Calculated properties

## ordered SrBa0.5Ca0.5MgPAs [Cm, no. 8]
PET-OMat-S (machine-learned potential) results
V/N: 28.5 A^3/atom

## In5NAs4 [Imm2]
HSE06 results
V/N: 25.3 A^3/atom